Simulation summary

PBEsol on HSE06 geometries predicts that Pd$_{Hf}$ in baddeleyite-type HfO$_2$ (charge -3, spin 1/2, about C1 symmetry, nucleus: Hf with 7 O at 2.05 to 2.32 Å, 2.91 Å from the atom with the most spin) (remark: hardly checked against measurements for such a metal; the isotropic part lacks core polarization) has an isotropic hyperfine coupling constant of ¹⁷⁷Hf of -3.99 MHz and a ¹⁷⁷Hf dipolar HFC A$_{dip}$ (A∥ = A$_{iso}$ + 2A_dip) of 0.27 MHz.